NiPdPt10 (P2/m) by DFT (r2SCAN) (remark: doubtful) → net magnetic moment μ 0.16 Bohr magnetons per atom
PbPdTi (F-43m) by DFT (PBEsol) (remark: without LO-TO splitting) → maximum zone-center phonon frequency (no LO-TO splitting) 203 1/cm